First-principles data

HISS run on Si dangling bond back-bonded to three Si atoms near the interface of a Si(001)/SiO2/HfO2 stack, 0.4 Å into the Si from interface 1, the upper (001) face of Si against SiO2, total charge +1, reaction: Si-H + H on an anion → bare Si + H2 (remark: one path at one site in one model; the products have a lower arrangement; the same calculation in HSE06 missed its lab check) finished: energy of the final state relative to the neutral dangling bond alone, H2 in the gas and a hole at the valence edge of Si = -0.16 eV